formula & space group & case & method & mean electron effective mass [electron masses] \\
\hline
Pb6HgZnSe8 & P2/m & -1.2% biaxial strain in the (001) plane & DFT (PBE) & 0.17 \\
Ge3Si3N8 & Imm2, orthorhombic & +0.75% shear strain between [001] and [010] & PBE+D3 & 0.36 \\